Q: What does GGA-PBEsol give for BaAgSnSb (barium silver tin antimonide) [Cmcm]?
A: The heat of formation is -0.58 eV per atom.

Q: What does GGA-PBEsol give for Ta2VCN2 [Ama2]?
A: The lowest zone-center optical phonon frequency (negative if imaginary) is 131.3 1/cm, the electron-phonon coupling constant λ is 0.351 and the 300 K electron mean free path is 7.022 nm.

Q: What does rVV10 give for Ti2AlN MAX phase (uniaxial strain ε = +1% along [1-100])?
A: The electronic density of states near the Fermi level (within about 0.2 eV) is 0.481 states/eV per atom.

Q: What does AM05 give for BSi2P [I-42d]?
A: The average volume per atom is 15.1 Å³ per atom.

Task: estimate the r2SCAN meta-GGA result for intermetallic CdCoNiPb [F-43m].
Answer: mass per unit volume 11.12 g/cm3, average nearest-neighbor distance ⟨dNN⟩ 2.768 Å, lattice constant a 6.392 Å and avg. NN distance at the Co site (8 neighbors) 2.768 Å

Task: estimate the GGA-PBEsol result for GaO [Imm2] (-0.5% uniaxial strain along [010]).
Answer: calculated energy band gap 1.45 eV

Task: estimate the HSE06 hybrid DFT result for intermetallic Ti4RhPd [P4/mmm] (under biaxial strain of -2% in the (001) plane).
Answer: lowest zone-center optical phonon frequency (negative if imaginary) 84.79 1/cm

Task: estimate the GGA-PBEsol result for intermetallic HfAg5 [P4/mmm].
Answer: heat of formation 0.01 eV per atom

Task: estimate the r2SCAN meta-GGA result for Mg3Hf2TiIr3Ga3 [Imm2] (under biaxial strain of +3.6% in the (001) plane).
Answer: energy relative to the unstrained structure 14.95 meV per atom and mean in-plane stress σ∥ (positive = tensile) 4.398 GPa

Task: estimate the r2SCAN meta-GGA result for CrB-type VB [Cmcm] (+2.4% biaxial strain in (100), no Poisson relaxation).
Answer: average nearest-neighbor distance ⟨dNN⟩ 2.038 Å, smallest first-neighbour distance of boron 1.820 Å and longest center-to-vertex distance in the B coordination polyhedron 1.820 Å

Task: estimate the r2SCAN+D3(BJ) result for MgAl2SiO6 [R-3] (remark: without LO-TO splitting).
Answer: top zone-centre optical mode 822 1/cm

Q: What does LAK give for AgZn2GaO4 (silver zinc gallium oxide) [I-42m] (remark: doubtful: it includes the strain energy of another functional's geometry)?
A: The heat of formation is -1.61 eV per atom.